First-principles data

Ag2ZrSSe2 (space group Cmc21)
functional: r2SCAN0
theoretical direct band gap: 2.500 eV

Sc2VPO8 (space group I-4m2), at 6 GPa
functional: HSE06
lattice constant a: 6.616 Å
c-axis length: 5.901 Å
mass per unit volume: 3.854 g/cc
mean nearest-neighbour (NN) spacing: 1.691 Å
shortest center-to-vertex distance in the V coordination polyhedron: 1.679 Å
largest V–ligand distance in the first coordination shell: 1.679 Å

NaInS2 (space group R-3m, no. 166)
functional: GW (G₀W₀@PBE)
theoretical direct band gap: 3.159 eV

Rh3Pt4 (space group Immm, no. 71), uniaxially strained by -1.2% along [001]
functional: r2SCAN
volume per atom: 14.6 Å3/atom

Ce2PdGe (space group P21/m)
functional: PBEsol
⟨d⟩ from the Pd site to its 9 NNs: 2.958 Å

In2SSeTe (space group Pm)
functional: N12-SX
theoretical band-gap energy: 1.03 eV

Zr4MoN4 (space group I4/m), +1.5% biaxial strain in the (001) plane
functional: r2SCAN
volume per atom: 13.1 Å3/atom

dimorphite (tetraarsenic trisulfide), (001) plane strained biaxially by +1%, remaining dimensions unchanged
functional: SCAN
directionally averaged hole effective mass (harmonic mean): 1.786 m₀

Rh4Zn3Bi (space group I4/mmm, no. 139)
functional: PBEsol
bulk elastic modulus: 186 GPa

InBi4Se7 (space group P-3m1, no. 164), -2% equibiaxial strain in (0001)
functional: r2SCAN+rVV10
remark: doubtful: the average over energy may be far from the value at the Fermi level itself, and can even change the other way
average DOS within approximately ±0.4 eV of the Fermi level: 0.225 states/eV per atom

Cr5Fe (space group Cmmm, no. 65)
functional: PET-OMat-S (machine-learned potential)
bulk elastic modulus: 185 GPa

La4CoBi2 (space group P21/m, no. 11)
functional: LDA
average DOS within approximately ±0.4 eV of the Fermi level: 0.867 states/eV per atom

Cu4S (space group P-421c, no. 114)
functional: r2SCAN
remark: doubtful
average DOS within approximately ±0.4 eV of the Fermi level: 0.190 states/eV per atom

YZnGa (space group Imm2, no. 44)
functional: HSE06
theoretical band-gap energy: 0.00 eV

Sc2FeCo3 (space group R-3m, no. 166)
functional: SevenNet-l3i5 (machine-learned potential)
c44: 25.26 GPa
Voigt-Reuss-Hill Poisson ratio ν_VRH: 0.359
polycrystalline P-wave velocity: 4.808 km s⁻¹
speed of sound (shear waves, polycrystal): 2.253 km s⁻¹
Debye temperature from elastic constants: 315.8 K

lanthanum ferrite (space group R-3c, no. 167), moments alternating up-down-up-down
functional: PBEsol+U
magnetization M: 0.00 μ_B/atom
experimental value: LaFeO3 (orthorhombic perovskite, Pnma): saturation moment per atom = 0.0088 μB (single crystal, in a saturating field, weak ferromagnetic moment of canted antiferromagnet, bulk)

MnGaSn (space group I4/mmm, no. 139), AFM, alternating (110) planes
functional: optB86b-vdW
magnetization M: 0.00 μ_B/atom

Ti3Ga4 (space group Immm), +1% uniaxial strain along [100]
functional: r2SCAN
average DOS within approximately ±0.2 eV of the Fermi level: 0.493 states/eV per atom
E_strained − E_unstrained: 0.382 meV per atom
uniaxial stress (tension positive): 1.198 GPa

HgGeTe (space group P3m1, no. 156)
functional: rVV10
volume per atom: 30.3 Å3/atom

Au2ClF3 (space group C2, no. 5), C2-ordered, unlike-pair fraction 38%
functional: r2SCAN+D3(BJ)
theoretical band-gap energy: 0.24 eV

Ti7Mo6 (space group R-3m, no. 166), +0.75% equibiaxial strain in (0001)
functional: EAM (force field)
E_strained − E_unstrained: 1.307 meV per atom
average in-plane stress (tensile positive): 1.544 GPa

ordered Sr0.5Ca0.5Ni2F6 (space group C2/m, no. 12), +2% equibiaxial strain in (001)
functional: r2SCAN
maximum site-projected spin moment: 1.757 μ_B
E_strained − E_unstrained: 2.683 meV per atom
average in-plane stress (tensile positive): 1.875 GPa

HfTa2AlC3 (space group R3m, no. 160)
functional: r2SCAN
mass per unit volume: 11.50 g/cc
mean nearest-neighbour (NN) spacing: 2.178 Å
lattice constant a: 3.146 Å
c-axis length: 30.49 Å
⟨d⟩ from the Al site to its 3 NNs: 2.053 Å

UPtSn (space group P-62m), +0.5% uniaxial strain along [1-100]
functional: LDA
theoretical band-gap energy: 0.00 eV